DFT results

| formula | symmetry | case | theory | remark | result |
|---|---|---|---|---|---|
| ZB InP | - | point defect Sb_In, total spin moment of 1 μB in the +1 charge state and 0 μB in the 0 charge state | HSE | such values missed their lab check | emission bandwidth at 0 K for hole capture by a center of charge 0 0.16 eV |
| amorphous ternary oxide containing gallium and zinc in a mole ratio of 1 to 5 | - | O atom (bonded to 1 Ga and 2 Zn at 1.80 to 1.98 Å), pristine, quenched model 3 | r2SCAN with semicore states | such values missed their lab check; a learned potential made the glass | ¹⁷O quadrupolar coupling constant C_Q 4.84 MHz |
| single Nb atom on freestanding 1T-PtS2 monolayer with two S vacancies at nearest sites on opposite faces | - | as adsorbed, periodic sheet model with 46 atoms | HSE06+rVV10 on r2SCAN+rVV10 geometries | - | highest occupied eigenvalue aligned to the electrostatic vacuum potential on the atom's side -5.98 eV; lowest unoccupied eigenvalue aligned to the electrostatic vacuum potential on the atom's side -4.66 eV |
| Zr(CH3)CpCl2 adsorbed on Al-terminated D023-ZrAl3(110) | - | - | rev-vdW-DF2 | - | maximum Zr–Cl bond distance in the adsorbate 2.67 Å |
| MFM capacitor at 0 V (ferroelectric: Pca21 ZrO2 (001), both electrodes: Co-terminated CoSi2 (001)) | - | 8 cation planes thick, fluorite-type CoSi2 strained to fit the film, abrupt single-domain model, polarization counted from cubic fluorite, polarized from bottom to top, with one O moved from the film's outermost layer into the electrode at the top interface, one per 53 Å², neutral cell, planes counted from the interface that the polarization points away from | r2SCAN+rVV10 | not checked against measurements | average Bader charge of the cations in cation plane 7 2.67 e; average Bader charge of the cations in cation plane 8 2.31 e |
| TiO2 (α-PbO2 prototype, 16 f.u.) with 1 Sc-for-Ti and 1 Sb-for-Ti substitutions | - | most favorable arrangement found, P1 symmetry, no external stress | r2SCAN+rVV10 | not checked against measurements; the α-PbO2-type cell's phonons weren't tested | length of the shortest cell axis 4.560 Å; second-longest lattice constant 4.923 Å; length of the longest unit-cell vector 5.522 Å; V per formula unit 30.99 Å3; greatest distance of any atom from its ideal site 0.16 Å |
| alpha-quartz SiO2 | - | Mg_Si-K_i pair, charge 0, spin 1/2, about C1 symmetry, nucleus: O with 1 Si at 1.63 Å and 1 Mg at 1.88 Å, with the most spin | PBEsol on HSE06 geometries | HSE06, which gave the structure, may spread the hole too far | ¹⁷O isotropic hyperfine coupling constant -28.0 MHz; ¹⁷O anisotropic HFCC A_aniso (A∥ = A_iso + 2A_aniso) -76.4 MHz; electric quadrupole interaction constant eQV_zz/h of O-17 -7.05 MHz; spin density integrated over the atom's Voronoi cell 0.496 electrons |
| WC | #187 | point defect P_i, lowest-energy site, P referenced to PH3 with H2 as by-product | RPBE on rescaled r2SCAN geometries | not checked against measurements; the small cell strains the interstitial, raising its energy | solution energy E_sol excluding zero-point energy 5.90 eV; ZPE-corrected solution energy (ZPE from r2SCAN) 5.77 eV |
| bare Au(111) | - | ordered monolayer of the carboxylic acid C12H24O2 (R-COOH → RCOO* + ½ H2, R = undecyl), 5.49 molecules per nm², 2 per cell | rev-vdW-DF2 | this kind of calculation missed its lab check; such tilts were far too large; without the herringbone reconstruction | average angle between the molecular tails and the surface normal 29 degrees |
| bare GaN(10-10) surface | - | ordered monolayer of the thiol C11H22S (R-SH → RS* + H*, R = undec-10-enyl, H* on a surface anion) | r2SCAN+rVV10 on rev-vdW-DF2 geometries | not checked against measurements; a small difference, which magnifies errors | energy change per molecule added on taking the packing density from 2.43 to 3.04 per nm² (negative if energy is released) -4.3 eV; energy change per molecule added on taking the packing density from 3.04 to 4.06 per nm² (negative if energy is released) -3.5 eV |
| initially bare monoclinic WO3(001), after replacing 5.5 O per nm² by 2 Br each | - | reaction O(surface) + Br2(g) → 2 Br(surface) + 1/2 O2(g), 1.08 nm² cell | rev-vdW-DF2//r2SCAN+rVV10 | not checked against measurements; a rebuilt layer, which a real surface needn't reach | mean ΔE_rxn from zero up to this coverage 1.30 eV |
| CuAu-I ordered InGaAs2 | P-4m2 | Sb on Ga's site, an ordered alloy, in its lowest form at each charge | HSE | not checked against measurements | change in defect formation energy at -1.5% volumetric strain under hydrostatic deformation, charge state +1, Fermi level at the VBM 120 meV; change in defect formation energy at +1.5% volumetric strain under hydrostatic deformation, charge state +1, Fermi level at the VBM -117 meV; formation energy at -2% (001) biaxial strain relative to the unstrained crystal, charge state +1, Fermi level at the valence band maximum 255 meV; strain-induced shift in formation energy, uniaxial stress along tetragonal [100], -1% strain, q = +1, E_F = E_VBM 89 meV; strain-induced shift in formation energy, uniaxial stress along tetragonal [100], +1% strain, q = +1, E_F = E_VBM -42 meV |
| amorphous 1:1:2 indium-gallium-zinc oxide | - | O atom (bonded to 1 In, 2 Ga and 1 Zn; to 2 Ga and 1 Zn without the defect; 2.40 Å from the defect) at interstitial H (charge -1; as H on metal; nearest metals Ga at 1.7 Å, Zn at 1.8 Å, Zn at 2.3 Å, Ga at 2.4 Å and Ga at 3.5 Å) | r²SCAN | such values missed their lab check; a learned potential made the glass; usually not the lowest form at this charge | ¹⁷O quadrupolar coupling constant C_Q 1.92 MHz; asymmetry parameter of the nuclear quadrupole interaction 0.81 |
| hydroxylated m-HfO2(-111) (2.3 terminal OH and 2.3 μ-OH per nm²) | - | band of the bend of OH bonded to two Hf (the 3rd highest in wavenumber of 3 such; one mode per cell) at the reacting site after the step O-H* + HfCl4 → O-HfCl3* + HCl, lateral cell size 1.3 nm² | r2SCAN+rVV10 | such values missed their lab check in r2SCAN+rVV10; the product may have lower forms | ω_harm 780 1/cm |
| reaction NiCp2* → Ni(Cp)* + (Cp)* on Ni/Si-terminated NiSi(111) precovered with 5.2 CH3 per nm² | - | simulation cell of 1.54 nm² in the surface plane | RPBE//rev-vdW-DF2 | a lower path, on which other bonds change too, may exist; DFT didn't follow the whole path; the saddle is mainly another motion than the bond's breaking | saddle-point energy with respect to the gaseous reactant 3.88 eV |
| Nb4N3 | #139 | diffusion of interstitial B, on the way B takes a site of N and pushes that atom out, at the highest saddle for diffusion in three dimensions, B next to 6 Nb, host N displaced off the lattice sites | r²SCAN | rough, from a coarse k-mesh | V_rel 10.9 Å3 |
| amorphous ternary oxide containing indium and zinc in a mole ratio of 1 to 2 | - | Zn atom (bonded to 4 O at 1.92 to 2.10 Å), pristine, quenched model 5 | r2SCAN with semicore states | such values missed their lab check; a learned potential made the glass | ⁶⁷Zn quadrupolar coupling constant C_Q 16.0 MHz |
| interstitial H near the Al2O3/GaAs(001) interface, the GaAs being As-terminated | - | 4.4 Å into the amorphous Al2O3 from interface 1, the upper As-terminated (001) face of GaAs against Al2O3, bonded to 1 O at charge +1, bonded to 1 Al at charge -1 | TASK | one site in one model; one charge is only metastable; its depth differs with its charge; the same calculation in HSE06 missed its lab check | ε(+1/-1) − E_VBM, GaAs -0.08 eV |
| OH-terminated MgO(111) (initial bridging hydroxyl density 13.1 nm⁻²) with 1.1 OH/nm² exchanged for Br | - | reaction OH(surface) + 1/2 Br2(g) → Br(surface) + 1/2 O2(g) + 1/2 H2(g), lateral cell area of 0.92 nm² | r2SCAN+rVV10 | not checked against measurements | mean ΔE_rxn from zero up to this coverage 1.56 eV |
| Si | #227 | interstitial Hf at the perfect screw dislocation, Burgers vector 1/2⟨110⟩, line along ⟨110⟩, core structure: glide set, reconstructed with a double period, one defect per 15.4 Å of line | HSE06 on r2SCAN geometries | not checked against measurements | stable q (core site, E_F − E_V = E_g/2) 0.00 e; ground-state charge of the defect in bulk material away from the dislocation, E_F at the middle of the band gap 1 e; core-site defect level (+1/0) above bulk E_v 0.43 eV; ε(+3/+2) − E_VBM in the bulk 0.07 eV; ε(+2/+1) − E_VBM in the bulk 0.25 eV; ε(+1/0) − E_VBM in the bulk 0.95 eV |
| reaction Co(tmeda)Cl2* → Co(tmeda)Cl* + Cl* on Si-terminated CoSi2(111) | - | tmeda: tetramethylethylenediamine | r2SCAN+rVV10//rev-vdW-DF2 | this method puts whole depositions too far uphill | reaction energy relative to isolated adsorbed species, without coadsorbate interactions -0.11 eV |
| bare iridium (111) substrate | - | band of the Ir-H stretch of IrH bonded to 9 Ir (one mode per cell) at the reacting site before the step Br* + H* → HBr (earlier: HBr dissociates at a bond to H), lateral cell size 1.0 nm² | rev-vdW-DF2 | such values missed their lab check in r2SCAN+rVV10 | ω_harm 2126 1/cm |
| dissociation of adsorbed cyclo[C(CH3)(SiCl)CHCHCHCH] into adsorbed MeCp and adsorbed SiCl on Si-terminated ZrSi2(021), with axes c < a < b | - | - | harmonic transition-state theory on optB88-vdW//rev-vdW-DF2 | the same calculation in rev-vdW-DF2 missed its lab check on barriers | log10 of the rate constant of the forward reaction in s⁻¹ at 200 °C 11.2; log10 of the rate constant of the forward reaction in s⁻¹ at 300 °C 11.6; log10 of the rate constant of the forward reaction in s⁻¹ at 400 °C 11.8; log10(k_rev/s⁻¹) at 300 °C, per site at unit coverages 3.8 |
| bare α-Al2O3(0001) | - | Co atom (in C11H10Co2O5; bonded to 4 C and Co, and to O of the surface) of the adsorbed product of the step CCTBA → CO* + C11H10Co2O5* (CCTBA dissociates at its Co-C bond), coverage 0.73 per nm² | r2SCAN+rVV10 | the product may have lower forms | shortest Co–C bond length 1.74 Å; distance from Co to its farthest bonded C neighbor 1.94 Å; bond length d(Co-Co) 2.52 Å; Co–O(surf) bond length 2.18 Å; height along the surface normal, measured from the adsorbate-free slab's topmost heavy atom 2.1 Å |